| Crystal | Space group | Theory | Remark | Mixing enthalpy with respect to C2/m Li<sub>5</sub>RuO<sub>4</sub> and C2/m Na<sub>5</sub>RuO<sub>4</sub> [meV per atom] |
|---|---|---|---|---|
| Na<sub>3</sub>Li<sub>2</sub>RuO<sub>4</sub> | C2 | SCAN+rVV10 | doubtful: it includes the strain energy of another functional's geometry | 64.16 |